First-principles data

titanium nitride (Fm-3m, No. 225), periodically ordered alloy containing 1 Al_Ti per 8 Ti lattice sites, neutral Ti7AlN8 cell of symmetry Fm-3m, in tension along [100], other stresses relaxed; r2SCAN meta-GGA; lateral strain normal to both the tensile axis and [010] at 1% elongation: -0.2 %; lateral strain normal to both the tensile axis and [010] at 2.5% elongation: -0.4 %; lateral strain normal to both the tensile axis and [010] at 5% elongation: -0.9 %; lateral strain normal to both the tensile axis and [010] at 7.5% elongation: -1.2 %; lateral strain normal to both the tensile axis and [010] at 10% elongation: -1.5 %; lateral strain normal to both the tensile axis and [010] at 12.5% elongation: -1.8 %
RhCp(CO)2 adsorbed on Rh(211) precovered with 1.7 (Cp) per nm², slab area 1.78 × 10⁻¹⁴ cm² per cell; rev-vdW-DF2 (remark: the layer rearranges into a higher form than its reference, and a lower one may exist; an adsorbate's ring lies on the surface, and has nearly left its metal; the search may have missed a lower arrangement of the layer); net adsorbate charge (Bader partitioning of the electron density): -0.70 e; work function change upon adsorption, ΔΦ: 0.09 eV; maximum harmonic vibrational wavenumber of the adsorbate: 3121 cm^-1
Si–Sb bond rupture of SiF3–SbH2, a Si:Sb cluster model, by water-solvated HF2⁻, 3 additional explicit H₂O, etchant at 1 mol L⁻¹, associative reaction path; r²SCAN-D4/SMD//B3LYP-D4 (remark: this method missed its lab check; the change with temperature is unreliable); common logarithm of the transition-state theory (TST) rate per bond per second in 1 molar etchant at 80 °C: 7.5
missing oxygen atom with 2 added fluorine atoms near the interface of o-HfO2(100) on a-SiO2, 0.7 Å deep in the o-phase HfO2, relative to interface 1; HSE06 hybrid DFT (remark: one site in one model; a lower state of another sort isn't counted; includes a wider rearrangement of the stack; not checked against measurements); Eb relative to 2 free F atoms (positive if bound), at fixed charge q = +2: 5.99 eV; binding energy (positive if bound) relative to 2 free F atoms (Fermi level at the VBM of orthorhombic HfO2): 5.99 eV; binding energy (positive if bound) relative to 2 free F atoms (Fermi level at mid-gap of orthorhombic HfO2): 8.56 eV
Ca/Zr co-doped BaTiO3 perovskite (6 Ca replacing Ba and 6 Zr replacing Ti per 8 f.u.), SQS (one configuration), zero-stress relaxation, space group Cc; DFT (PBEsol) (remark: not checked against measurements); theoretical band-gap energy: 3.19 eV
O vacancy in the near-interface region of SiO2 on polar-face Al0.25Ga0.75N, 4.1 Å from the N-face Al0.25Ga0.75N (000-1) interface (interface 2) into the amorphous SiO2, bonded to 2 Si, EF at the Al0.25Ga0.75N VBM, O2-molecule reservoir; HISS (remark: one site in one model; not checked against measurements); formation energy of the defect with charge q = +2: 2.06 eV; formation energy of the defect with charge q = +1: 3.75 eV; formation energy of the defect with charge q = 0: 5.23 eV
antiparallel MgBr2/GaSe heterobilayer with AbbA BaC stacking (MgBr2 on top), anion positions in capital letters, lowest plane first, strained to remove the lattice mismatch; rev-vdW-DF2 (remark: not checked against measurements; sensitive to the choice of valence shells); van der Waals gap (distance between facing atomic planes): 3.302 Å
silicon, substitutional sulfur adjacent to substitutional sulfur, charge +1, spin 1/2, about D3d symmetry, nucleus: Si with 1 S at 2.30 Å and 3 Si at 2.33 to 2.36 Å, with the most spin, mean of 6 alike; r²SCAN on HSE06 geometries (remark: probably depends on the cell's size; sensitive to the k-mesh); atomic spin population (Voronoi partitioning): 0.052 electrons